1. AlB2N3 (#119), Ge_Al defect, substituted fraction x = 1/5: SCAN (remark: doubtful: it includes the strain energy of another functional's geometry) substitution energy 5.8 eV